First-principles data

Formula; Symmetry; Case; Functional; Remark; Work function φ [eV]
AuNiSb; F-43m; (110) surface, 8.5 Å film; HISS+SOC; -; 4.9
LuNiAl₂; #63; (001) facet, 6.8 Å film; BLYP; -; 3.3
Nb₆CN₂; -; thin film exposing the (101̄0) face, about 9 Å thick (on the ordered crystal's own axes); PBEsol; -; 3.6
ZrAgAl; #189; (101̄0) facet, 5.9 Å film; r2SCAN+SOC; -; 3.8
ordered PdIn₀.₅Al₀.₅; #123; (110) facet, 4.3 Å film; HISS; doubtful; 4.6
Ni₆Zn₂Ge; -; thin film exposing the (101̄0) face, about 12 Å thick (on the ordered crystal's own axes), with Pt for the outermost Ni; HISS; -; 5.0
SrPdSb; #109; (100) facet, 11.2 Å film; r2SCAN; -; 3.5
Zn₂Al₃; #164; (101̄0) facet, 9.7 Å film; r2SCAN; -; 4.2